Computed values

Task: estimate the r2SCAN with semicore states result for an O atom (bonded to 3 Ga at 1.82 to 2.00 Å) in amorphous form of Ga$_2$O$_3$ (undefected host, quenched structure no. 2) (remark: such values missed their lab check; a learned potential made the glass).
Answer: oxygen-17 quadrupolar coupling C_Q 5.94 MHz

Q: What does r²SCAN give for an O atom (bonded to 1 In, 1 Ga and 2 Zn; 3.21 Å from the defect) at an O vacancy (charge +2; the missing O was bonded to 2 In, 1 Ga and 1 Zn; nearest metals Ga at 2.2 Å, In at 2.3 Å, In at 2.6 Å, Zn at 3.7 Å and Zn at 3.7 Å) in low-density amorphous structure of InGaZnO$_4$ at 5.53 grams per cubic centimetre (remark: such values missed their lab check; a learned potential made the glass; includes a lasting rearrangement of the glass)?
A: The oxygen-17 quadrupolar coupling C_Q is -3.76 MHz and the electric field gradient asymmetry parameter is 0.83.

Task: estimate the LAK on r2SCAN geometries result for an O atom (neighbours Ga at 1.92 Å (which has 5 O), In at 2.05 Å (5 O), In at 2.16 Å (6 O); 2.69 Å from the defect) at interstitial H (charge -1; as H on metal; nearest metals Zn at 1.5 Å, Ga at 2.1 Å, In at 2.6 Å, In at 3.2 Å and Ga at 3.5 Å) in amorphous oxide with a metal composition of In:Ga:Zn = 2:1:1 (remark: such values missed their lab check; a learned potential made the glass; usually not the lowest form at this charge).
Answer: oxygen-17 quadrupolar coupling C_Q 4.58 MHz and electric field gradient asymmetry parameter 0.20

Task: estimate the r²SCAN result for an O atom (bonded to 1 In, 1 Ga and 2 Zn at 1.89 to 2.16 Å) in amorphous oxide with a metal composition of In:Ga:Zn = 1:1:2 (undefected host, quenched structure no. 5) (remark: such values missed their lab check; a learned potential made the glass).
Answer: oxygen-17 quadrupolar coupling C_Q -2.45 MHz and electric field gradient asymmetry parameter 0.05

Task: estimate the HSE06 on r2SCAN geometries result for an O atom (bonded to 4 In; 3.88 Å from the defect) at interstitial H (charge +1; as a hydroxyl; nearest metals In at 2.5 Å, In at 2.6 Å, In at 2.7 Å, In at 2.7 Å and In at 2.7 Å) in amorphous In2O3 (remark: such values missed their lab check; a learned potential made the glass).
Answer: oxygen-17 quadrupolar coupling C_Q 1.90 MHz

Q: What does HSE06 on r2SCAN geometries give for an O atom (bonded to 1 In, 1 Ga and 1 Zn at 1.81 to 2.11 Å) in amorphous oxide with a metal composition of In:Ga:Zn = 2:2:1 (undefected host, quenched structure no. 3) (remark: such values missed their lab check; a learned potential made the glass)?
A: The oxygen-17 quadrupolar coupling C_Q is 4.78 MHz.

Q: What does HSE06 on r2SCAN geometries give for an O atom (bonded to 3 In and 1 Ga at 2.02 to 2.30 Å) in amorphous oxide with a metal composition of In:Ga:Zn = 4:1:1 (undefected host, quenched structure no. 4) (remark: such values missed their lab check; a learned potential made the glass)?
A: The oxygen-17 quadrupolar coupling C_Q is -2.35 MHz.

Task: estimate the HSE06 on r2SCAN geometries result for an O atom (bonded to 3 In and 1 Zn; 3.20 Å from the defect) at interstitial H (charge -1; as H on metal; nearest metals Ga at 1.7 Å, In at 1.9 Å, In at 3.0 Å, Ga at 3.0 Å and In at 3.2 Å) in amorphous In-Ga-Zn oxide (In:Ga:Zn = 2:1:2) (remark: such values missed their lab check; a learned potential made the glass; usually not the lowest form at this charge).
Answer: oxygen-17 quadrupolar coupling C_Q 2.07 MHz

Q: What does r²SCAN give for an O atom (bonded to 3 In and 1 Zn; 3.61 Å from the defect) at interstitial H (charge -1; as a hydroxyl; nearest metals Zn at 2.2 Å, In at 2.6 Å, Zn at 2.9 Å, In at 3.1 Å and In at 3.1 Å) in amorphous indium zinc oxide with an atomic In:Zn ratio of 2:1 (remark: such values missed their lab check; a learned potential made the glass; the structure isn't a minimum in HSE06; it may ionize in a larger cell; metals trap two of the electrons, and in HSE06 such forms are almost never as stable as charge +1; includes a lasting rearrangement of the glass)?
A: The oxygen-17 quadrupolar coupling C_Q is 1.52 MHz and the electric field gradient asymmetry parameter is 0.50.

Q: What does HSE06 on r2SCAN geometries give for an O atom (bonded to 1 In, 1 Ga and 1 Zn; 3.68 Å from the defect) at interstitial H (charge -1; as a hydroxyl; nearest metals In at 2.3 Å, Zn at 2.5 Å, In at 2.6 Å, Zn at 2.8 Å and In at 2.9 Å) in amorphous oxide with a metal composition of In:Ga:Zn = 4:2:3 (remark: such values missed their lab check; a learned potential made the glass; metals trap two of the electrons, and in HSE06 such forms are almost never as stable as charge +1; includes a lasting rearrangement of the glass)?
A: The oxygen-17 quadrupolar coupling C_Q is 5.83 MHz.

Q: What does LAK on r2SCAN geometries give for an O atom (bonded to 1 In, 1 Ga and 2 Zn; 2.55 Å from the defect) at interstitial H (charge -1; as H on metal; nearest metals Zn at 1.7 Å, Ga at 1.9 Å, Ga at 2.5 Å, Ga at 2.8 Å and Zn at 3.1 Å) in amorphous oxide with a metal composition of In:Ga:Zn = 1:2:1 (remark: such values missed their lab check; a learned potential made the glass; usually not the lowest form at this charge; includes a lasting rearrangement of the glass)?
A: The oxygen-17 quadrupolar coupling C_Q is 1.04 MHz.

Q: What does r²SCAN give for an O atom (bonded to 1 Ga and 3 Zn; 3.22 Å from the defect) at an O vacancy holding two H (charge +2; as one H on metal and a hydroxyl; the missing O was bonded to 1 In and 2 Ga; nearest metals Ga at 1.6 Å, Ga at 2.0 Å, In at 2.6 Å, Ga at 3.2 Å and Ga at 3.3 Å) in amorphous In-Ga-Zn oxide (In:Ga:Zn = 1:4:1) (remark: such values missed their lab check; a learned potential made the glass)?
A: The oxygen-17 quadrupolar coupling C_Q is -2.15 MHz and the electric field gradient asymmetry parameter is 0.53.